Calculated properties

| formula | space group | method | remark | magnetic moment [μ_B/atom] |
|---|---|---|---|---|
| Pt2O3 | No. 40 | DFT-r2SCAN | the magnetic order is undecided | 0.22 |
| MgNi2Al | No. 225 | DFT-PBEsol | - | 0.00 |
| Sc7N | R-3m | DFT-r2SCAN | - | 0.05 |
| TiIn2C | P3m1 | DFT-r2SCAN | - | 0.00 |
| La2AlSe5 | No. 12 | r2SCAN+rVV10 | - | 0.00 |
| Pr2Co12P7 | No. 174 | DFT-r2SCAN | 4f moments left out | 0.45 |
| CrRhSn2 | No. 118 | DFT-r2SCAN | - | 0.00 |
| Ti5MoC6 | No. 12 | DFT-r2SCAN | - | 0.00 |